Calculated properties

Electrons as charge carriers in BiGaIn<sub>2</sub>S<sub>6</sub> in P2<sub>1</sub>/m, no. 11 was studied in HSE06 + SOC, where its Seebeck coefficient at 600 K (doping 1e+18 per cm³) equals -589 μV/K, its Seebeck coefficient at 600 K (doping 1e+19 per cm³) equals -392 μV/K, its Seebeck coefficient at 600 K (doping 1e+20 per cm³) equals -201 μV/K and its Seebeck coefficient at 600 K (doping 1e+21 per cm³) equals -74 μV/K.